First-principles data

DFT-HSE06 run on Ba3Ti2O6 [I4/mmm], substitutional tin on the titanium site, substitution level 1/6 finished: ΔE_sub = 3.27 eV
DFT-r2SCAN run on BaAu3Ga2 [P6/mmm], substitutional mercury on the gold site, substitution level 1/18 finished: ΔE_sub = 0.58 eV
DFT (LDA) run on Y8Bi3SbTe4 [R-3m], substitutional bromine on the tellurium site (site 1 of 2), substitution level 1/8 (remark: doubtful: it includes the strain energy of another functional's geometry) finished: ΔE_sub = 0.40 eV
DFT-HSE06 run on hexagonal LaBr3 [P63/m], Se substituting for Br, 1 in 18 (remark: doubtful: it includes the strain energy of another functional's geometry) finished: ΔE_sub = 2.21 eV
r2SCAN+rVV10 run on Cu2O3 [Fdd2], substitutional cadmium on the copper site, substitution level 1/12 finished: ΔE_sub = 0.08 eV
BEEF-vdW run on VSn3S4Te4 [P3m1], substitutional arsenic on the sulfur site (site 4 of 4), substitution level 1/12 (remark: doubtful: it includes the strain energy of another functional's geometry) finished: ΔE_sub = 1.47 eV
PET-OMat-S+D3(BJ) (machine-learned potential) run on W3MoSe7Te [Pm], substitutional antimony on the selenium site (site 5 of 7), substitution level 1/28 finished: ΔE_sub = 1.65 eV
DFT-HSE06 run on CdZnS2 [I-4m2], substitutional aluminum on the zinc site, substitution level 1/8 (remark: doubtful: it includes the strain energy of another functional's geometry) finished: ΔE_sub = 0.91 eV